Simulation summary

## rhombohedral CrGaO₃ (R3c, no. 161), same cell size and shape as InCrO₃
PBE+U results
net moment: 0.60 μB/atom

## orthorhombic GeO₃Sn (Amm2, no. 38), at 2.5 GPa
PBE results
lowest optical phonon at the zone centre (negative if imaginary): -218.7 cm⁻¹

## FeF3 (Pm-3m), +1.6% biaxial strain in the (001) plane, other dimensions held
LDA results
largest spin moment on one atom: 4.267 μB
energy relative to the unstrained cell: 3.351 meV/atom
mean in-plane stress, positive in tension: 3.084 GPa
measured: unstrained FeF3 (pyrochlore, Fd-3m): ordered moment = 3.32 μB (for Fe, neutron diffraction)

## GeTiO4 (Cmmm), on the lattice of GeSiO4
GW (G0W0@PBEsol) results
calculated smallest direct gap: 3.345 eV

## 2H delafossite copper indium oxide
PBEsol results
lowest optical phonon at the zone centre (negative if imaginary): 36.92 cm⁻¹

## hexagonal C₂WZr (P-6m2, no. 187)
SevenNet-0 (machine-learned potential) results
energy of formation: -0.17 eV/atom

## monoclinic Cr₂Cs₂O₁₃Ti₄ (C2/m, no. 12)
PBE+U results
lattice constant a: 16.12 Å
lattice constant b: 3.960 Å
lattice constant c: 9.076 Å
β of the conventional cell: 100.3 °

## monoclinic O₆SSn₃ (P2₁/m, no. 11)
rev-vdW-DF2 results
energy of formation: -1.49 eV/atom